Calculated properties

compound & case & functional & remark & log10 of the uptake rate on Ru(0001) over that on SiO2 (150 °C) & log10 of the uptake rate on Ru(0001) over that on SiO2 (250 °C) \\
\hline
clean ruthenium (0001) versus OH-terminated amorphous SiO$_2$ (4.1 OH/nm²) & initial uptake of AlCl3 after the inhibitor (dimethylamino)trimethylsilane (100 Pa; a layer with a one-molecule gap in each cell wherever it stays), under 10 Pa of precursor & transition-state theory on r2SCAN+rVV10 (no better than guessing on published processes) & this method missed its lab check on sticking probabilities; first steps on ideal surfaces, not a film's selectivity; one patch of a glass that a learned potential made; the reference surface relaxed to a lower form; the slab has a lower form; this approach missed its lab check on selectivity; uptake on Ru(0001) may be too high; uptake on SiO2 may be too high & 0.0 & 0.0 \\